We ran r²SCAN0+SOC on the neutral point defect Cd_Te (site 6 of 6) in monoclinic Cd₈SSeTe₆ [Cm] (cell size N_atoms = 32) and found that its theoretical max. energy gap near EF is 0.798 eV and its theoretical ε(lowest unoccupied) − ε(highest occupied) is 0.798 eV.

We ran PET-OMat-S (machine-learned potential) on the (101) surface of tetragonal Hf₄GeSi [P4/mcc] (10.2 Å thin film) and found that its γ_surf is 2.00 J/m².

We ran MS-B86bl on the neutral point defect V_Nb in hexagonal ZrTa₂NbN₄ [P6̄m2] (cell size N_atoms = 32) and found that its DOS within ~0.4 eV of EF is 0.330 states/eV per atom.

We ran r2SCAN meta-GGA on Ni9Ga3B2C [P-3m1] and found that its cell volume per atom is 10.7 Å³ per atom.